Calculated properties

- Ga$_{2}$AlPSb$_{2}$ in P3m1: SCAN DOS within ~0.4 eV of E$_{F}$ 0.048 states/eV per atom
- InGa$_{2}$SbBi$_{2}$ in P3m1, $\mathrm{Va_{Bi}}^{0}$ (next to 3 Ga and 1 In), supercell size: 24 atoms: LDA DOS within ~0.4 eV of E$_{F}$ 0.235 states/eV per atom
- HfZr2TiSi4 in Pm, neutral Si vacancy (site 1 of 4), 32-atom cell: r2SCAN+D3(BJ)-ATM DOS within ~0.4 eV of E$_{F}$ 0.437 states/eV per atom
- In2AlP2Sb in P3m1: r2SCAN DOS within ~0.4 eV of E$_{F}$ 0.046 states/eV per atom
- GaBSb2 in R3m, neutral Sb-on-B antisite, 28-atom cell: PBEsol DOS within ~0.4 eV of E$_{F}$ 0.146 states/eV per atom
- TiMoS$_{2}$Se$_{2}$ in P3m1, $\mathrm{Va_{Mo}}^{0}$, supercell size: 24 atoms: PBE+D3(BJ) DOS within ~0.4 eV of E$_{F}$ 0.481 states/eV per atom
- ordered WS$_{0.75}$Te$_{1.25}$ in Pm, $\mathrm{Ta_{W}}$ (site 3 of 4), doped with 12.5% tantalum: LDA DOS within ~0.4 eV of E$_{F}$ 0.348 states/eV per atom
- WO$_{2}$ in P2$_{1}$/c: vdW-DF-cx DOS within ~0.4 eV of E$_{F}$ 0.211 states/eV per atom